We ran LDA on GeSi5C5Sn (space group Pmm2) and found that its electronic DOS in a window of about ±0.4 eV centered on the Fermi energy is 0.129 states/eV per atom.

When RhVTi (space group P2/c) ((001) in-plane biaxial strain of +1.5%) is calculated with HSE06, the electronic DOS in a window of about ±0.4 eV centered on the Fermi energy is 0.621 states/eV per atom, the E_strained − E_unstrained is 5.623 meV per atom and the average in-plane stress (tensile positive) is 4.220 GPa.

When Mo2Ca3O7 (space group I4/mmm) (in the unit cell of Ca3Mn2O7) is calculated with TASK, the electronic DOS in a window of about ±0.4 eV centered on the Fermi energy is 0.311 states/eV per atom.

When Fe2CrMn5Mo4 (space group C2/m) is calculated with r2SCAN, the electronic DOS in a window of about ±0.4 eV centered on the Fermi energy is 1.174 states/eV per atom, the isotropic shear modulus μ (Hill approximation) is 129.3 GPa, the VRH Young's modulus is 339.2 GPa, the Poisson's ratio (Hill) is 0.312, the longitudinal sound velocity vl (polycrystalline) is 7.098 km s⁻¹ and the polycrystalline transverse sound velocity is 3.711 km s⁻¹.

We ran PBEsol on AlIrTcTa (space group F-43m) and found that its electronic DOS in a window of about ±0.4 eV centered on the Fermi energy is 0.083 states/eV per atom.

We ran PBEsol on Ni5Co2SiGe3 (space group P3m1) and found that its electronic DOS in a window of about ±0.4 eV centered on the Fermi energy is 0.662 states/eV per atom.

We ran r2SCAN+D3(BJ) on ZrSn3S5Te3 (space group P3m1) (at 1.5 GPa) and found that its electronic DOS in a window of about ±0.4 eV centered on the Fermi energy is 0.216 states/eV per atom.

When Nb3WSi2C6 (space group P3m1) (+3% shear strain between [11-20] and [0001]) is calculated with r2SCAN (remark: doubtful: the average over energy may be far from the value at the Fermi level itself, and can even change the other way), the electronic DOS in a window of about ±0.4 eV centered on the Fermi energy is 0.403 states/eV per atom.

We ran HSE06 on W3VSe5Te3 (space group P3m1) and found that its electronic DOS in a window of about ±0.4 eV centered on the Fermi energy is 0.297 states/eV per atom, its spin polarization around the Fermi energy is 10.77 % and its largest on-site spin moment is 1.829 μB.

We ran r2SCAN on PbSrSi (space group Pnma) and found that its electronic DOS in a window of about ±0.4 eV centered on the Fermi energy is 0.484 states/eV per atom.

When Al12Mn (space group Im-3) (+1.5% [111] uniaxial strain) is calculated with LAK, the electronic DOS in a window of about ±0.4 eV centered on the Fermi energy is 0.262 states/eV per atom.

We ran PBEsol on Mo6MnFeAl4C4 (space group Cm) (+1.6% uniaxial strain along [010]) and found that its electronic DOS in a window of about ±0.4 eV centered on the Fermi energy is 0.547 states/eV per atom, its spin polarization around the Fermi energy is -18.81 %, its largest on-site spin moment is 1.567 μB, its E_strained − E_unstrained is 2.630 meV per atom and its tension-positive uniaxial stress is 4.192 GPa.

When SnSi7C3Ge5 (space group R3m) (+1.5% [1-100]/[11-20] shear strain) is calculated with r2SCAN, the electronic DOS in a window of about ±0.4 eV centered on the Fermi energy is 0.087 states/eV per atom, the E_strained − E_unstrained is 0.774 meV per atom and the shearing stress is 0.898 GPa.

We ran r2SCAN on Al9CoRuNb (space group R3) and found that its electronic DOS in a window of about ±0.4 eV centered on the Fermi energy is 0.418 states/eV per atom, its spin polarization around the Fermi energy is -26.42 % and its largest on-site spin moment is 1.506 μB.

When Zn3Cu2MgO6 (space group P31m) is calculated with r2SCAN, the electronic DOS in a window of about ±0.4 eV centered on the Fermi energy is 0.329 states/eV per atom, the spin polarization around the Fermi energy is -81.17 %, the isotropic shear modulus μ (Hill approximation) is 21.83 GPa, the VRH Young's modulus is 62.31 GPa, the C11 is 187.9 GPa and the C12 is 123.7 GPa.

When Ga4Pd4La3 (space group Immm) is calculated with HSE06, the electronic DOS in a window of about ±0.4 eV centered on the Fermi energy is 0.594 states/eV per atom.